Calculated properties

compound	space group	method	average interband ε₂ between 800 and 2500 nm
hexagonal NpB2	P6/mmm	r²SCAN	36
NbRu4Ga3	Pmmm	r²SCAN	18
rhombohedral Hf5Sn2C3	R-3m	r²SCAN	25
tetragonal Ir4Zn5	I4/mmm	r²SCAN	27
Sr3Fe2PdO9	P-3m1	r2SCAN+U	14
tetragonal TaCuSn2	P4/nmm	r²SCAN	28
orthorhombic CaCu6Au6	Immm	r²SCAN	45
HfIrGa	Pnma	r²SCAN	36
monoclinic Ac4Rh3	C2/m	r²SCAN	21
orthorhombic MgRh6Ga5	Immm	r²SCAN	19
tetragonal Ta5Mn4Pd	P4/mmm	r²SCAN	41
orthorhombic ZrTa3B4	Pmm2	r²SCAN	29